HSE06 with spin–orbit coupling run on Hg0.5Zn0.5S/Ge on GaAs(110) (remark: this method failed a lab check: barrier for electrons) finished: electron barrier from the first layer into the second = 0.628 eV
HSE06 with spin–orbit coupling run on InP0.0625As0.9375/InP0.375As0.625 grown on InP0.0625As0.9375(001) finished: electron barrier from the first layer into the second = 0.140 eV, hole barrier from the first layer into the second = 0.080 eV, calculated first layer's gap = 0.357 eV, calculated second layer's gap = 0.578 eV
HSE06 with spin–orbit coupling run on Ga0.375Al0.625N/Al0.9375In0.0625N grown on Al0.9375In0.0625N(0001) finished: electron barrier from the first layer into the second = 0.195 eV, calculated first layer's gap = 4.623 eV, calculated second layer's gap = 4.946 eV
HSE06 with spin–orbit coupling run on InAs/Al0.625Ga0.375Sb on InAs(001) finished: electron barrier from the first layer into the second = 1.370 eV, hole barrier from the first layer into the second = -0.388 eV, calculated first layer's gap = 0.300 eV, calculated second layer's gap = 1.282 eV